First-principles data

MgNi3B2 (space group No. 181), inner-shell 2p electrons of Ni atoms, reference: NiAl, in space group 221 / r2SCAN meta-GGA / binding energy below the Fermi energy: 853.15 eV / ΔBE: 0.35 eV / core-level shift in the initial-state approximation: 0.41 eV / final-state part of the XPS binding energy shift: -0.06 eV
Ti3W (space group Fm-3m), W 4f core level, reference: tungsten, in space group 229 / r2SCAN meta-GGA / binding energy below the Fermi energy: 30.10 eV / ΔBE: -1.30 eV / core-level shift in the initial-state approximation: -1.09 eV / final-state part of the XPS binding energy shift: -0.22 eV